{"compound": "rhombohedral TiMoC", "space_group": "R3m", "system": "neutral Ti vacancy (site 1 of 2), 24-atom simulation cell, with respect to the elemental phases", "method": "PET-OMat-S (machine-learned potential)", "defect formation enthalpy ΔH_f [eV]": 4.1}
{"compound": "hexagonal SrRh6Ge3Si", "space_group": "P-6m2", "system": "neutral Ge antisite on the Rh site (12-fold site), 33-atom simulation cell, with respect to the elemental phases", "method": "HSE06 hybrid DFT", "remark": "doubtful: it includes the strain energy of another functional's geometry", "defect formation enthalpy ΔH_f [eV]": 1.5}